DFT results

Task: estimate the r²SCAN with HSE06 band edges result for a N monovacancy (V<sub>N</sub>) in Hf<sub>2</sub>ON<sub>2</sub> (space group No. 1) (at (0.74, 0.49, 0.95), Wyckoff 1a).
Answer: ZPL energy for electron capture by the +3 charge state 1.68 eV, reorganization energy for electron capture by the q = +3 defect 0.70 eV, average vibrational quantum for electron capture by a centre of charge +3 49 meV, HR factor S, lower limit (e⁻ capture, charge state +3) 14.5, classical electron capture barrier ΔE<sub>b</sub> (initial charge +3) 0.34 eV and emission maximum assuming radiative electron capture by a center of charge +3 0.97 eV

Task: estimate the r²SCAN+rVV10 result for a (11-20) slab of gamma-indium(III) selenide (outermost layer Se, subsurface Se and In<sub>6</sub>Se<sub>6</sub>, from the bulk band edges).
Answer: IP 6.15 eV

Q: What does r2SCAN give for a (101) slab of LaCuMgS<sub>3</sub> (lanthanum copper magnesium sulfide) (space group No. 11) (outermost layer S, subsurface Mg)?
A: The energy of occupied surface states above the valence band maximum is 0.45 eV and the directionally averaged tensile surface stress is -0.4 N/m.

Task: estimate the r²SCAN with HSE06 band edges result for Co on the Mo site (Co<sub>Mo</sub>) in Y<sub>2</sub>Mo<sub>3</sub>O<sub>12</sub> (yttrium molybdate) (space group No. 113) (Wyckoff position 4e at (0.21, 0.71, 0.64)).
Answer: ε(0/+1) − E<sub>v</sub> 1.43 eV, E<sub>c</sub> − ε(0/+1) 3.59 eV, ε(-1/0) − E<sub>v</sub> 2.16 eV, E<sub>c</sub> − ε(-1/0) 2.86 eV, ε(-2/-1) − E<sub>v</sub> 3.14 eV and E<sub>c</sub> − ε(-2/-1) 1.88 eV

Task: estimate the r2SCAN result for an interstitial H atom (H<sub>i</sub>) in β-silicon carbide.
Answer: ε(-1/+1) − E<sub>v</sub> 1.29 eV

Task: estimate the r²SCAN+rVV10 with HSE06 band edges result for Zn on the Se site (Zn<sub>Se</sub>) in MgZnSe<sub>2</sub> (magnesium zinc selenide) (space group No. 8) (Wyckoff position 2a at (0.93, 0, 0.32), chemical potentials most favourable to the defect) (remark: further charges may be stable).
Answer: defect formation enthalpy with the Fermi energy at midgap 2.72 eV

Task: estimate the r2SCAN result for a (100) slab of Cu<sub>2</sub>ZnO<sub>4</sub> (copper zinc oxide) (space group No. 227) (outermost layer half a layer of Zn, subsurface 2 O).
Answer: mean surface energy γ 1.27 J m⁻² and directionally averaged mean tensile surface stress f 2.0 N/m

Q: What does r²SCAN+rVV10 with HSE06 band edges give for F on the Se site (F<sub>Se</sub>) in CaYCuTeSe<sub>2</sub> (space group No. 63) (growth conditions giving the lowest defect formation energy)?
A: The defect formation energy ΔH<sub>D</sub>,q (q = +1, E<sub>F</sub> = E<sub>V</sub>) is 1.16 eV, the defect formation energy ΔH<sub>D</sub>,q (q = 0, E<sub>F</sub> = E<sub>V</sub>) is 2.58 eV and the defect formation energy ΔH<sub>D</sub>,q (q = -1, E<sub>F</sub> = E<sub>V</sub>) is 4.07 eV.

Q: What does DD-RSH-CAM give for a Se monovacancy (V<sub>Se</sub>) in CdAlAsSe (space group No. 160)?
A: The ε(0/+2) − E<sub>v</sub> is 0.76 eV and the E<sub>c</sub> − ε(0/+2) is 1.58 eV.

Task: estimate the r2SCAN result for a (001) slab of BaY<sub>2</sub>ZnO<sub>5</sub> (barium yttrium zinc oxide) (space group No. 62) (outermost layer BaO, subsurface Y).
Answer: unoccupied surface-state depth (E<sub>c</sub> − E<sub>ss</sub>) 0.81 eV and directionally averaged tensile surface stress -0.8 N/m

Task: estimate the r2SCAN result for a (10-11) slab of GaAlO<sub>3</sub> (gallium aluminum oxide) (space group No. 155) (outermost layer O, subsurface Al and, on the other side, outermost layer O, subsurface Ga, O and Ga).
Answer: mean surface energy γ 1.98 J m⁻², energy of occupied surface states above the valence band maximum 1.02 eV, unoccupied surface-state depth (E<sub>c</sub> − E<sub>ss</sub>) 0.63 eV and directionally averaged mean tensile surface stress f 0.5 N/m

Q: What does r²SCAN+rVV10 give for a (10-10) slab of K<sub>6</sub>Na<sub>3</sub>AlSb<sub>4</sub> (potassium sodium aluminum antimonide) (space group No. 194) (outermost layer 2 Sb, subsurface 2 K, from the bulk band edges)?
A: The IP is 3.85 eV.

Task: estimate the r2SCAN result for the (001) surface of Ba2Cu(BO3)2 (space group C2/m) (ending in Ba over 2 O).
Answer: energy of occupied surface states above the valence band maximum 0.24 eV and directionally averaged tensile surface stress 0.7 N/m

As measured, GaP (F-43m) has a surface energy of 1.5 J/m² (single crystal, (110) face, indentation bend fracture).
Task: estimate the r2SCAN result for a (21-30) slab of wurtzite gallium phosphide (outermost layer GaP, subsurface GaP).
Answer: surface energy per unit area 0.81 J m⁻²

Q: What does r2SCAN give for the (111) surface of VMnFeSi (space group F-43m) (ending in Mn over Si)?
A: The WF is 3.60 eV.

Task: estimate the r2SCAN result for a (001) slab of BiHP<sub>4</sub>O<sub>12</sub> (space group No. 2) (outermost layer O, subsurface O and PO).
Answer: perpendicular relaxation of the outermost oxygen atoms away from the slab's central plane -0.92 Å

Task: estimate the r²SCAN with HSE06 band edges result for F on the S site (F<sub>S</sub>) in Li<sub>3</sub>BS<sub>3</sub> (lithium orthothioborate) (space group No. 62) (Wyckoff position 4c at (0.3, 0.25, 0.16)).
Answer: number of unpaired electrons per defect of charge +1 0.00, number of unpaired electrons per defect of charge 0 1 and number of unpaired electrons per defect of charge -1 0.00

Task: estimate the r²SCAN with HSE06 band edges result for Y vacancy in YSi3N5 (space group P212121).
Answer: emission linewidth at 300 K for electron capture by the -2 charge state 0.63 eV

Task: estimate the r²SCAN with HSE06 band edges result for Mg on the Al site (Mg<sub>Al</sub>) in Y<sub>4</sub>Al<sub>2</sub>O<sub>9</sub> (YAM) (space group No. 14) (Wyckoff position 4e at (0.09, 0.68, 0.38)).
Answer: ZPL energy for electron capture by the 0 charge state 4.58 eV, reorganization energy for electron capture by the q = 0 defect 1.47 eV, average vibrational quantum for electron capture by a centre of charge 0 60 meV, HR factor S, lower limit (e⁻ capture, charge state 0) 24.6, classical electron capture barrier ΔE<sub>b</sub> (initial charge 0) 1.65 eV and emission maximum assuming radiative electron capture by a center of charge 0 3.11 eV

Q: What does RPA+ on r²SCAN's orbitals give for interstitial Sn diffusion in zinc-blende aluminum arsenide (doubly positive)?
A: The migration energy for three-dimensional diffusion is 1.00 eV.

Q: What does r2SCAN give for a (10-11) slab of kappa-phase Hf<sub>9</sub>Mo<sub>4</sub>Si (outermost layer half a layer of Mo, subsurface Hf)?
A: The surface energy per unit area is 2.32 J m⁻².

Task: estimate the r2SCAN result for a (111) slab of Ca<sub>2</sub>ZrO<sub>4</sub> (calcium zirconium oxide) (space group No. 55) (outermost layer 2 O, subsurface CaO).
Answer: surface energy per unit area 1.17 J m⁻²

Task: estimate the HSE06 result for a configurationally random alloy of Sr<sub>3</sub>Si<sub>0.375</sub>Ge<sub>0.625</sub>O (space group No. 62).
Answer: theoretical E<sub>g</sub> (with SOC) 0.68 eV and theoretical band-gap bowing 0.06 eV

Q: What does r2SCAN give for Ag<sub>4</sub>CdGe<sub>2</sub>S<sub>7</sub> (space group No. 9)?
A: The minimum Ge–S interatomic distance is 2.18 Å, the minimum Ag–S interatomic distance is 2.48 Å and the minimum Cd–S interatomic distance is 2.54 Å.